First-principles data

polar orthorhombic HfO2 (Pca21), complex formed by a Zr substitutional on Hf and a Mg substitutional on Hf, charge-state-specific ground-state geometry by DD-r2SCAN (remark: not checked against measurements) → lowest principal value of the force dipole tensor at defect charge q = -2, Fermi level at the top of the valence band (positive when it dilates the crystal) 0.3 eV, intermediate principal component of the defect elastic dipole in charge state -2, Fermi energy at the valence-band maximum, positive for a defect that expands the host 5.5 eV, most positive principal value of the elastic dipole tensor for charge state -2, Fermi level pinned at the VBM (positive for an expansive defect) 7.8 eV
4H-SiC (P63mc), vanadium (V, which isn't a vacancy) on Si's site next to interstitial C, in its lowest form at each charge by DD-r2SCAN (remark: not checked against measurements) → algebraically smallest eigenvalue of P_ij, the elastic dipole tensor, in the 0 charge state (positive if the crystal expands) 8.8 eV, intermediate principal elastic dipole component, charge 0 (sign convention: positive = expansive) 16.5 eV, elastic dipole tensor, max. principal value (q = 0, > 0 for expansion) 35.8 eV
HfZrO4 (Pc), F on O's site next to Ti on Hf's site, an ordered alloy, in its lowest form at each charge by r²SCAN (remark: the supercell may bias an open shell's anisotropy; not checked against measurements) → lowest principal value of the force dipole tensor at defect charge q = -1, Fermi level at the top of the valence band (positive when it dilates the crystal) -0.8 eV, intermediate principal component of the defect elastic dipole in charge state -1, Fermi energy at the valence-band maximum, positive for a defect that expands the host 2.5 eV, most positive principal value of the elastic dipole tensor for charge state -1, Fermi level pinned at the VBM (positive for an expansive defect) 6.5 eV
θ-Al2O3, complex formed by a N substitutional on O and a N substitutional on O, charge-state-specific ground-state geometry by HSE (remark: the pair may not be bound; not checked against measurements) → lowest principal value of the force dipole tensor at defect charge q = -2, Fermi level at the top of the valence band (positive when it dilates the crystal) 7.6 eV, intermediate principal component of the defect elastic dipole in charge state -2, Fermi energy at the valence-band maximum, positive for a defect that expands the host 10.1 eV, most positive principal value of the elastic dipole tensor for charge state -2, Fermi level pinned at the VBM (positive for an expansive defect) 11.4 eV